Computed values

Formula  Space group  Case  Functional  Remark  Result
hydroxylated monoclinic HfO₂(1̄11) with 2.3 terminal and 2.3 bridging OH/nm²  -  reaction CoCp(CO)2 → Co(C5H5)(CO)* + CO (neutral ligand's displacement), 1.31 nm² cell  r2SCAN+rVV10  -  formed Co-O bond length in the final state (FS) 1.95 Å
Sb adatom at a close-packed Rh(100) step  -  -  transition-state theory on PBEsol  the same calculation in r2SCAN+rVV10 missed its lab check on barriers  rate constant k(25 °C) per path for terrace hops 3.8e-06 s⁻¹; rate constant k(100 °C) per path for terrace hops 0.015 s⁻¹; rate constant k(250 °C) per path for terrace hops 180 s⁻¹; rate constant k(400 °C) per path for terrace hops 34000 s⁻¹
adsorbate-free W (110) facet  -  surface W atom (bonded to 10 W, and to N of the adsorbate; 0.1 Å above the adsorbate-free surface's top heavy atom) beside intact adsorbed BuNH2, coverage 0.88 per nm²  r2SCAN+rVV10  -  lower end of the W–W bond-length range 2.75 Å; largest bonded W–W distance 3.19 Å; d(W–N_ads) 2.29 Å
Al₇BN₈  Cm, No. 8  point defect Re_B, an ordered alloy  DD-RSH-CAM  -  q_max (stable charge states) 4 e
GaAlSb2  P-4m2  C on Al's site, an ordered alloy  r2SCAN+rVV10 with HSE06 band edges  spin-orbit coupling matters here, and is left out; a charge may not be stable; this method missed its lab check  (0/-) CTL above the VBM 1.00 eV; (0/-) CTL below the CBM 0.10 eV
α-cristobalite SiO₂(101) with a single-silanol density of 4.9 nm⁻²  -  band of the O-H stretch of weakly hydrogen-bonded OH bonded to Al and Si (one mode per cell) at the reacting site after the step O-SiMe3* + AlMe2(OiPr) → O-AlMe(OiPr)* + SiMe4 (earlier: SiMe3(NMe2) binds at O-H and loses NMe2 as HNMe2), 1.6 nm² cell  r2SCAN+rVV10  not checked against measurements; the product may have lower forms  infrared intensity per cell for polarization perpendicular to the surface 0.0 km/mol
glassy TiSi₂O₆  -  reaction Si-O + H2O → Si-OH + H-O of one molecule with one Si-O bond, at one 1.61 Å bond picked as typical, with the attacked Si bonded to 4 O, and the leaving O to 1 Si and 1 Ti at an angle of 139° to the bond  r2SCAN on r2SCAN+rVV10 geometries  the same calculation in r2SCAN+rVV10 missed its lab check on reaction energies; a learned potential made the glass; other bonds change too; the search is unsure in glasses with a metal; the attacked bond doesn't fully break; counted from a lower form of the glass  reaction energy relative to the gas-phase molecule and the pristine glass (negative = exothermic) 0.34 eV
gaseous LaCp2(SiH3)⁺  -  doublet, rearranged, cation of: bis(cyclopentadienyl)(silyl)lanthanum  ωB97X-D3(BJ)  -  minimum La-C distance 2.706 Å; La–Si distance 3.123 Å
gaseous Ru(Me-amd)2(CO)2  -  name: dicarbonylbis(N,N'-dimethylacetamidinato)ruthenium  binary-encounter-Bethe (BEB) theory on G0W0 levels//ωB97X-D3(BJ)  not checked against measurements  8 eV total electron ionisation (EI) cross-section 0.295 Å²; 10 eV total electron ionisation (EI) cross-section 1.71 Å²; 12 eV total electron ionisation (EI) cross-section 3.87 Å²; 15 eV total electron ionisation (EI) cross-section 7.87 Å²; 20 eV total electron ionisation (EI) cross-section 17.4 Å²; 30 eV total electron ionisation (EI) cross-section 31.2 Å²
non-crystalline In-Zn oxide of metal composition In:Zn = 2:1  -  O atom (bonded to 3 In and 1 Zn; 3.29 Å from the defect) at an O vacancy with one H 3.8 Å away (charge -1; as H on metal; the missing O was bonded to 3 In and 1 Zn; the metals nearest to the vacant site are Zn at 1.8 Å, In at 1.8 Å, In at 2.2 Å, Zn at 2.9 Å and In at 3.2 Å)  r²SCAN  not checked against measurements; a learned potential made the glass; it may ionize in a larger cell; metals trap two of the electrons, and in HSE06 such forms are almost never as stable as charge +1; without the cell's charged background, about 0.2 eV higher per unit of positive charge; with the core hole its sign may differ  initial-state O 1s core-level shift (CLS) from the mean O binding energy in the defect-free film 0.23 eV; initial-state O 1s core-level binding energy shift relative to the same atom in the defect-free structure -0.04 eV
amorphous In-Ga-Zn oxide (In:Ga:Zn = 10:1:1)  -  O atom (bonded to 4 In; 2.57 Å from the defect) at an O vacancy holding two H (charge +2; as one H on metal and a hydroxyl; the missing O was bonded to 2 Ga and 1 Zn; nearest metals Ga at 1.8 Å, Zn at 1.9 Å, Ga at 2.8 Å, Ga at 3.2 Å and In at 3.5 Å)  r²SCAN  not checked against measurements; a learned potential made the glass; without the cell's charged background, about 0.2 eV higher per unit of positive charge; with the core hole its sign may differ  initial-state O 1s core-level shift (CLS) from the mean O binding energy in the defect-free film 0.09 eV; initial-state O 1s core-level binding energy shift relative to the same atom in the defect-free structure -0.04 eV
V_O+H near the interface of the Al-doped HfO₂/SiO₂ stack on Si(001)  -  0.5 Å into the amorphous SiO2 from interface 2, the first interface of SiO2 with HfO2  HSE  one site in one model; includes a wider rearrangement of the stack; not checked against measurements  dissociation energy for release of a free H atom, defect charge q = +1 in both initial and final states 4.18 eV; hydrogen binding energy referenced to the free atom for a Fermi level at the silicon valence band edge (positive when bound) 2.73 eV; BE relative to gas-phase atomic H (EF = (EC + EV)/2 of Si, positive = favorable binding) 2.17 eV
gas-phase dissociative electron attachment e⁻ + Pt(NH2)(acac) → Pt(acac) + NH2⁻  -  acac: acetylacetonato  ωB97M-V//ωB97X-D3(BJ)  not checked against measurements  thermochemical reaction threshold ΔE(0 K) 2.83 eV
reaction Si2Cl6* → 2 SiCl3* on Ni-terminated δ-Ni2Si(100) (axes b < a < c) precovered with 13.4 Si per nm²  -  1.05 nm² cell  rev-vdW-DF2  this method missed its lab check on clean surfaces' barriers; the surface itself rearranges; a lower path, on which other bonds change too, may exist; only an estimate, as no saddle converged  activation barrier for the back reaction starting from separately adsorbed products 2.43 eV
Si–O bond cleavage in SiF₃-OSi(OH)₃ (SiO₂ cluster model) by acetic acid in aqueous solution  -  3 further explicit waters, etchant at 1 mol/L, associative path  ωB97M-V/SMD//B3LYP-D4  this method missed its lab check  gas-phase electronic contribution to ΔG‡ at 25 °C 13.8 kJ/mol; ΔΔG‡_solv (continuum model, 25 °C) -33.8 kJ/mol; contribution of the zero-point energy change to the free energy of activation at 25 °C 7.2 kJ/mol; thermal enthalpy correction to ΔG‡ (excluding ZPE) at 25 °C -4.4 kJ/mol; entropy correction (-TΔS) to the Gibbs activation energy at 25 °C 66.0 kJ/mol
Ba-doped polar orthorhombic Hf₀.₅Zr₀.₅O₂ (Pca2₁) with Ba on 3.12% of cation sites and charge-compensating vacancies on 1.56% of O sites  -  clamped to the polar phase's (001) plane at -2% biaxial strain, in its own lowest orientation, one quasi-random Zr16Hf15BaO63 cell  HSE06 on r2SCAN+rVV10 geometries  not checked against measurements  calculated VBM–CBM gap (counting any defect levels) 5.45 eV
reaction Zr(CH3O)(MeCp)2* → Zr(CH3O)(MeCp)* + (MeCp)* on Al-terminated D023-ZrAl3(110)  -  -  harmonic transition-state theory on optB88-vdW//rev-vdW-DF2  the same calculation in rev-vdW-DF2 missed its lab check on barriers; the barrier may be far too high, as the path may not begin at the reactant's lowest pose; no saddle was found on the path  log10(k1/s⁻¹), forward step, T = 200 °C 6.7; log10(k1/s⁻¹), forward step, T = 300 °C 8.1; log10(k1/s⁻¹), forward step, T = 400 °C 9.0; log₁₀(k_−1/s⁻¹), reverse step, per site with θ = 1 for each reacting adsorbate, T = 300 °C 5.6
MgZn₃Se₄  P4̄3m, No. 215  point defect Co_Zn, an ordered alloy  r2SCAN with HSE06 band edges  this method missed its lab check on levels  ZPL energy for hole capture by the -1 charge state 2.47 eV; lattice relaxation energy for hole capture by the -1 charge state 0.23 eV; mean energy of the phonons coupled to hole capture by a centre of charge -1 25 meV; lower limit of the Huang-Rhys parameter for hole capture at q = -1 9.3; ΔEb (classical, nonradiative hole capture, q = -1) 5.43 eV; FWHM at 300 K of the luminescence from hole capture by a centre of charge -1 0.27 eV
the reaction TiF4* → TiF3* + F* on Si/Ti-terminated Ti5Si3(0001)  -  -  r2SCAN+rVV10//rev-vdW-DF2  the same calculation in rev-vdW-DF2 missed its lab check; run without spin, with rev-vdW-DF2's change with spin added; the program warned about an electronic state; the saddle has no imaginary mode on a rigid slab  activation energy from the adsorbed reactant 0.01 eV
sulfur adatom on copper (100)  -  -  RPBE  the same calculation in r2SCAN+rVV10 missed its lab check on barriers  ΔE_hop, easy direction 0.830 eV
clean GaAs(110)  -  Cl atom (bonded to Ga of the surface) of reacted SiHCl3 (split into Cl2HSi (on As) and Cl (on Ga)), coverage 0.74 per nm²  PBEsol ΔSCF on r2SCAN+rVV10 geometries  not checked against measurements; other products may be lower  Cl 2p3/2 binding energy shift relative to Cl bonded to Si in gas-phase SiHCl₃ -3.70 eV
V_O+NH near the interface of amorphous La₂O₃ on amorphous SiO₂  -  1.8 Å into the amorphous La2O3 from interface 1  HISS  one site in one model; not checked against measurements  binding energy with respect to a gas-phase NH radical, positive when bound, with charge q = 0 before and after 6.52 eV
tetragonal (P42/nmc) HfO2 with Gd on 12.5% of the cation sites and compensating vacancies on 3.12% of the O sites  -  clamped to the polar phase's (001) plane at -2% biaxial strain, in its own lowest orientation, one quasi-random Hf28Gd4O62 cell  HSE06 on r2SCAN+rVV10 geometries  the same calculation in r2SCAN+rVV10 missed its lab check; the tetragonal cell is distorted, and is tetragonal only on average  ΔE relative to the polar Pca2_1 film -21.1 meV per formula unit
aqueous cleavage of the Si-O bond of Si(OH)3-OB(OH)3⁻ (a cluster model of borosilicate glass) by F⁻ with NH4⁺  -  3 further explicit waters, etchant at 1 mol/L, its parts already together, associative path  PBE0-D3(BJ)/SMD//B3LYP-D4  this method missed its lab check  activation free energy at 25 °C (largest rise from the reactants or any earlier minimum) 52.4 kJ/mol; per-bond log10 TST rate (rate in s⁻¹) for 1 M preassociated etchant at T = 25 °C 3.6